Computed values

Calculations on the reaction C4H12NSi* + H2O → C4H13NOSi + H* at a full inhibitor layer of bis(dimethylamino)dimethylsilane (bound by SiMe2(NMe2)2 + H* → SiC4H12N* + C2H7N; 2.1 per nm²) on a-SiO2 slab with 4.1 surface OH per nm² (1.45 nm² cell) with optB88-vdW//r2SCAN+rVV10 (remark: r2SCAN+rVV10 missed its lab check on layers' densities and losses; one patch of a glass that a learned potential made; the slab has a lower form) yield an E_TS − E_IS, with the adsorbed state as initial state (IS) of 1.54 eV, an apparent activation energy relative to the separated reactants of 0.88 eV, a reaction energy before product desorption, relative to the separated reactants of -0.09 eV, a reaction energy between isolated reactants and isolated products of 0.67 eV and a ΔE_des (gaseous product) of 0.76 eV.

With rev-vdW-DF2//r2SCAN+rVV10, we obtain for the reaction PH3(g) + H* → PH2* + H2(g) (exchange with a surface group; the two bonds swap partners) at a surface Si atom on H-terminated Si(001)-(2×1) under +1.5% in-plane strain (2.44 nm² cell) (remark: not checked against measurements) a surface reaction barrier from the adsorbed reactant, E_act of 2.06 eV, a TS energy vs. separated reactants of 1.83 eV, a reverse barrier from the adsorbed products of 2.18 eV and a ΔE‡_overall, largest rise from any state to a subsequent one, desorption step included of 2.06 eV.